With DD-PBE0 on HSE06 geometries, we obtain for substitutional Cd on the Ga site adjacent to substitutional Cd on the Ga site in alpha-gallium(III) nitride (charge +1, spin 3/2, about C1 symmetry, nucleus: Ga with 4 N at 1.94 Å, 5.18 Å from the atom with the most spin) (remark: the isotropic part lacks core polarization) a gallium-69 contact hyperfine constant of -28.0 MHz and a dipolar hyperfine coupling T(⁶⁹Ga) (A∥ = A<sub>iso</sub> + 2T) of 0.66 MHz.
Calculations on substitutional Al on the Ga site adjacent to substitutional Li on the Ga site in β-gallium(III) oxide (charge 0, spin 1, on the Ga site with 4 O at a mean 1.84 Å and the Ga site with 6 O at a mean 2.00 Å, about C1 symmetry, nucleus: Ga with 4 O at 1.81 to 1.90 Å, 4.69 Å from the atom with the most spin) with DD-PBE0 on HSE06 geometries (remark: the isotropic part lacks core polarization) yield a gallium-69 contact hyperfine constant of -39.7 MHz and a dipolar hyperfine coupling T(⁶⁹Ga) (A∥ = A<sub>iso</sub> + 2T) of 0.68 MHz.